First-principles data

r2SCAN+rVV10 predicts that MoReSe$_{4}$ (space group P-6m2) has a mean density of states in a window of roughly ±0.2 eV centred on E$_{F}$ of 0.374 states/eV per atom, a spin polarization P close to the Fermi level of 78.48 % and a max. atomic spin moment m$_{s}$ of 0.912 Bohr magnetons.
PBEsol predicts that Ag$_{2}$SeP (space group R-3m) (under 5 GPa pressure) has a mean density of states in a window of roughly ±0.2 eV centred on E$_{F}$ of 0.474 states/eV per atom and a Fermi-surface average of v$_{F}$ of 7.576 10⁵ m/s.
rSCAN predicts that HfTaB2 (space group P4/mmm) has a mean density of states in a window of roughly ±0.2 eV centred on E$_{F}$ of 0.301 states/eV per atom and a Fermi-surface average of v$_{F}$ of 8.212 10⁵ m/s.
PBEsol gives Ag$_{2}$MnSnS$_{4}$ (space group I-42m) (remark: doubtful) a mean density of states in a window of roughly ±0.2 eV centred on E$_{F}$ of 0.099 states/eV per atom and a spin polarization P close to the Fermi level of 22.80 %.
r2SCAN+rVV10 predicts that Nb$_{3}$N$_{2}$ (space group R-3m) has a mean density of states in a window of roughly ±0.2 eV centred on E$_{F}$ of 0.428 states/eV per atom.
PBEsol gives CoNiSi$_{2}$ (space group Pmc2$_{1}$) (-1.5% biaxial strain parallel to (010)) a mean density of states in a window of roughly ±0.2 eV centred on E$_{F}$ of 0.335 states/eV per atom.
PBE predicts that Sr$_{2}$FeVO$_{6}$ (space group P4/mmm) has a mean density of states in a window of roughly ±0.2 eV centred on E$_{F}$ of 0.252 states/eV per atom, a spin polarization P close to the Fermi level of -34.66 % and a max. atomic spin moment m$_{s}$ of 2.848 Bohr magnetons.
PBE predicts that NiCu3 (space group R-3m) has a mean density of states in a window of roughly ±0.2 eV centred on E$_{F}$ of 0.516 states/eV per atom.
PBEsol+D3 gives hexagonal GaTe (space group P63/mmc) a mean density of states in a window of roughly ±0.2 eV centred on E$_{F}$ of 0.022 states/eV per atom.
WC gives LuYTi$_{2}$O$_{6}$ (space group P4/mmm) a mean density of states in a window of roughly ±0.2 eV centred on E$_{F}$ of 0.375 states/eV per atom.
AM05 predicts that full-Heusler Ni$_{2}$MnSb has a mean density of states in a window of roughly ±0.2 eV centred on E$_{F}$ of 0.540 states/eV per atom, a Fermi-surface average of v$_{F}$ of 4.555 10⁵ m/s, a spin polarization P close to the Fermi level of -10.76 % and a max. atomic spin moment m$_{s}$ of 3.468 Bohr magnetons.
PBEsol predicts that Ni$_{2}$AgSn (space group Fm-3m) (-3% uniaxial deformation along [111]) has a mean density of states in a window of roughly ±0.2 eV centred on E$_{F}$ of 0.541 states/eV per atom, a Fermi-surface average of v$_{F}$ of 6.368 10⁵ m/s, a total energy per atom referenced to zero strain of 9.746 meV/atom and a uniaxial tensile stress (negative in compression) of -7.713 GPa.